Computed values

compound; space group; case; theory; remark; result
MoMnNi6; P-6m2; -; HSE06; doubtful: the cell isn't fully relaxed; "density of states within about 0.2 eV of the Fermi level 0.397 states/eV per atom; spin polarisation near the Fermi level -8.78 %; largest spin moment on one atom 4.158 μB"
MgGa6Al; P4/mmm; P = 10 GPa; PBEsol; -; density of states within about 0.2 eV of the Fermi level 0.347 states/eV per atom
antiperovskite Cu4N; Pm-3m; -; LDA; -; density of states within about 0.2 eV of the Fermi level 0.332 states/eV per atom
Zr2CoNiBi2; P-4m2; -; r2SCAN; -; "density of states within about 0.2 eV of the Fermi level 0.464 states/eV per atom; shear modulus (Hill average) 61.52 GPa; Young's modulus (Hill average) 158.2 GPa; elastic constant C11 199.9 GPa; elastic constant C12 101.2 GPa; elastic constant C13 68.49 GPa"